1. monoclinic TiSi2O6 (C2): r²SCAN (remark: doubtful) electron effective mass 6.42 m_e